Simulation summary

We ran r2SCAN on the (101) facet of triclinic Sn₁₆Zn₁₅OsAs₂₄N₈ (P1) and found that its surface energy is 0.66 J/m².